MS2 run on InGa3Se4 in Cm, sheet, 2 layers (remark: doubtful) finished: electron affinity = 4.08 eV
r²SCAN+rVV10 run on wurtzite InN in P63mc, (10-10) surface, 9.2 Å film finished: electron affinity = 4.81 eV; vs measured: InN (P63mc): electron affinity = 5.8 eV
r²SCAN+D3(BJ) run on In2Ga2SSe3 in Cm, monoclinic, 2D sheet, 2 ML (remark: doubtful) finished: electron affinity = 4.63 eV
r2SCAN run on CdCl2 (cadmium(II) chloride) in Pnnm, orthorhombic, (001) slab, t_film = 5.8 Å finished: electron affinity = 4.52 eV
LDA run on GeBiSbTe4 in R3m, sheet, 1 layer (remark: doubtful) finished: electron affinity = 4.36 eV
PBE0@PBE run on ZnCdTe2 in I-42d, (110) surface, 6.7 Å film finished: electron affinity = 3.08 eV
vdW-DF2 run on WMoTe4 in Cm, monoclinic, 2D sheet, 1 ML finished: electron affinity = 4.01 eV
r²SCAN+D3(BJ) run on BiSbSTe2 in R3m, sheet, 2 layers (remark: doubtful) finished: electron affinity = 3.90 eV